Crystal	Symmetry	Case	Method	Result
wurtzite GaN	P63mc	B on Ga's site next to interstitial N, charge -1, Cs symmetry, local vibrational mode: the 10th highest of 10, in a phonon gap	r2SCAN meta-GGA	share of the mode's kinetic energy (on an N 1.65 Å from the defect's B) 0.21; share of the mode's kinetic energy (on an N 1.48 Å from the defect's N) 0.19; share of the mode's kinetic energy (on the defect's N) 0.14; share of the mode's kinetic energy (on a nearby Ga) 0.10; share of the mode's kinetic energy (on the defect's B) 0.06
cubic diamond (C)	-	S–H complex ($\mathrm{S_{C}}$–$\mathrm{H_{i}}$), charge 0, Cs symmetry, local vibrational mode: the highest of 3, mainly a stretch of S-H	r2SCAN meta-GGA	share of the mode's kinetic energy (on the defect's H) 0.98; share of the mode's kinetic energy (on an S 1.28 Å from the defect's H) 0.02; angle of the motion from a ⟨111⟩ direction (for the defect's H) 1 degrees
zinc-blende ZnS	F-43m	vacancy of Zn next to interstitial H, charge -1, C3v symmetry, local vibrational mode: the 2nd highest of 3, a bend or wag of H across its bond to S, 2-fold degenerate	r2SCAN meta-GGA	share of the mode's kinetic energy (on the defect's H) 0.93; share of the mode's kinetic energy (on an S 1.36 Å from the defect's H) 0.06
theta-Al$_2$O$_3$	-	interstitial H atom, charge -1, Cs symmetry, local vibrational mode: the 3rd highest of 3, a bend or wag of H across its bonds to Al and Al	r2SCAN meta-GGA	share of the mode's kinetic energy (on the defect's H) 0.92